First-principles data

DFT (r2SCAN) gives Sr2Mn2OTe2F2 in I4/mmm a mean atomic volume of 20.2 Å³/atom.
TM gives SrLuZn2Ga2 in P-3m1 a N(E) within ~0.2 eV of EF of 0.417 states/eV per atom.
hybrid DFT (HSE06) gives GaAlBAs3 in Imm2 a cell length a of 3.762 Å, a b of 3.777 Å, a length of lattice vector c of 16.55 Å, a ρ_calc of 4.692 g cm⁻³ and an average nearest-neighbor distance of 2.300 Å.
DFT (r2SCAN) gives Mg5CdO6 in Amm2 an enthalpy of formation of -2.63 eV atom⁻¹.
DFT (PBEsol) gives La4Ga4SeS in C2/m a θD from elastic constants of 321.8 K.
PBEsol+D3 predicts that ZnSnP2 (zinc tin phosphide) in P-4m2 (under biaxial strain of -1% in the (001) plane) has a calculated minimum vertical band gap of 0.621 eV. As measured, unstrained ZnSnP2 (chalcopyrite, I-42d) has a band gap of 1.45 eV.
DFT (r2SCAN) gives Au2In in Fd-3m a N(E) within ~0.2 eV of EF of 0.414 states/eV per atom.
DFT (PBEsol) predicts that MgPb3SeTe3 in R3m (remark: doubtful) has a mean clamped-ion dielectric constant of 9.208 and a long-wavelength index of refraction (isotropic average) of 3.034.
hybrid DFT (HSE06) predicts that Ti6In2O in P-3m1 has a N(E) within ~0.2 eV of EF of 0.498 states/eV per atom.
hybrid DFT (HSE06) predicts that thortveitite-type indium disilicate has a calculated VBM–CBM gap of 4.71 eV.
DFT (PBEsol) predicts that BaFeAsO6 in P312 (at the lattice parameters of BaRuAsO6) has a calculated VBM–CBM gap of 0.36 eV.
DFT (r2SCAN) gives ZrFe4Pd in F-43m a net magnetic moment μ of 1.59 μB/atom.